DFT results

| Compound | Symmetry | Functional | Result |
|---|---|---|---|
| cesium mercury titanium sulfide (Cs₂Hg₃Ti₂S₈) | P-1 | r2SCAN+rVV10 | theoretical minimum direct band gap 2.26 eV; theoretical band gap with SOC 2.00 eV |
| TcBr4 | P2/c | r2SCAN+rVV10 | net spin moment 0.0 μB/atom |